Computed values

Task: estimate the PBEsol on rescaled r²SCAN geometries result for an isolated [111] nanowire with a diameter of 0.81 nm, made of Al1 Ru1 (#221) (periodic Al$_{10}$Ru$_{10}$ cell of 20 atoms, current parallel to the wire, at 300 K) (remark: not checked against measurements; functionals differ widely on its moments).
Answer: ballistic Landauer conductance 3.08 G₀, ballistic conductance per unit cross-sectional area 0.467 ×10¹⁵ S/m², ratio of ballistic conductance per cross-sectional area to that of the bulk 0.335 and σ/σ$_{bulk}$ in the constant relaxation time approximation with τ = τ$_{bulk}$ 0.106

Task: estimate the r2SCAN result for an isolated [100] nanowire with a diameter of 0.64 nm, made of Rh (#225) (9-atom repeat unit, axial transport at 300 K) (remark: not checked against measurements; magnetic here, unlike the bulk, perhaps spuriously; functionals differ widely on its moments).
Answer: ballistic Landauer conductance at μ − E$_{F}$ = -0.2 eV 5.86 G₀, ballistic Landauer conductance at μ − E$_{F}$ = -0.1 eV 6.14 G₀, ballistic Landauer conductance at μ − E$_{F}$ = +0.1 eV 6.73 G₀ and ballistic Landauer conductance at μ − E$_{F}$ = +0.2 eV 6.32 G₀

Task: estimate the RPBE on rescaled r²SCAN geometries result for a free-standing 0.81 nm diameter [010] nanowire of TiSi2 (Fddd) (with a the shortest axis and c the longest, 30 atoms per repeat, as Ti10Si20, 300 K, current along the wire) (remark: not checked against measurements; partly reconstructed from the ideal cut; functionals differ widely on its moments; very sensitive to the Fermi level).
Answer: ballistic Landauer conductance at μ − E$_{F}$ = -0.2 eV 2.13 G₀, ballistic Landauer conductance at μ − E$_{F}$ = -0.1 eV 2.22 G₀, ballistic Landauer conductance at μ − E$_{F}$ = +0.1 eV 2.51 G₀ and ballistic Landauer conductance at μ − E$_{F}$ = +0.2 eV 2.58 G₀

Q: What does RPBE on rescaled r²SCAN geometries give for an isolated [2-1-10] nanowire with a diameter of 0.63 nm, made of Os (#194) (6-atom repeat unit, axial transport at 300 K) (remark: not checked against measurements)?
A: The ballistic Landauer conductance is 5.20 G₀, the ballistic conductance per unit cross-sectional area is 1.29 ×10¹⁵ S/m², the ratio of ballistic conductance per cross-sectional area to that of the bulk is 1.10 and the σ/σ$_{bulk}$ in the constant relaxation time approximation with τ = τ$_{bulk}$ is 0.470.

Task: estimate the PBEsol on rescaled r²SCAN geometries result for an isolated [110] nanowire with a diameter of 1.55 nm, made of Al3 Sc1 (#221) (periodic Al$_{48}$Sc$_{16}$ cell of 64 atoms, current parallel to the wire, at 300 K) (remark: not checked against measurements).
Answer: ballistic Landauer conductance 7.09 G₀, ballistic conductance per unit cross-sectional area 0.293 ×10¹⁵ S/m², ratio of ballistic conductance per cross-sectional area to that of the bulk 0.508 and σ/σ$_{bulk}$ in the constant relaxation time approximation with τ = τ$_{bulk}$ 0.203

Task: estimate the r2SCAN result for an isolated [010] nanowire with a diameter of 0.43 nm, made of Ni1 Si1 (#62) (periodic Ni$_{2}$Si$_{2}$ cell of 4 atoms, current parallel to the wire, at 300 K) (remark: not checked against measurements).
Answer: ballistic Landauer conductance at μ − E$_{F}$ = -0.2 eV 1.44 G₀, ballistic Landauer conductance at μ − E$_{F}$ = -0.1 eV 0.101 G₀, ballistic Landauer conductance at μ − E$_{F}$ = +0.1 eV 0.112 G₀ and ballistic Landauer conductance at μ − E$_{F}$ = +0.2 eV 1.59 G₀

Q: What does RPBE on rescaled r²SCAN geometries give for an isolated [100] nanowire with a diameter of 1.35 nm, made of Al2 Cu1 (#140) (periodic Al$_{40}$Cu$_{20}$ cell of 60 atoms, current parallel to the wire, at 300 K) (remark: not checked against measurements; partly reconstructed from the ideal cut; the k-mesh may miscount a channel)?
A: The ballistic Landauer conductance is 8.13 G₀, the ballistic conductance per unit cross-sectional area is 0.421 ×10¹⁵ S/m², the ratio of ballistic conductance per cross-sectional area to that of the bulk is 0.447 and the σ/σ$_{bulk}$ in the constant relaxation time approximation with τ = τ$_{bulk}$ is 0.194.

Task: estimate the PBEsol on rescaled r²SCAN geometries result for an isolated [100] nanowire with a diameter of 0.46 nm, made of Al1 Ni1 (#221) (periodic Al$_{2}$Ni$_{2}$ cell of 4 atoms, current parallel to the wire, at 300 K) (remark: not checked against measurements; the relaxation wasn't fully converged; its moments gain little, and may vanish with more k-points).
Answer: ballistic Landauer conductance at μ − E$_{F}$ = -0.2 eV 2.18 G₀, ballistic Landauer conductance at μ − E$_{F}$ = -0.1 eV 3.29 G₀, ballistic Landauer conductance at μ − E$_{F}$ = +0.1 eV 4.88 G₀ and ballistic Landauer conductance at μ − E$_{F}$ = +0.2 eV 4.89 G₀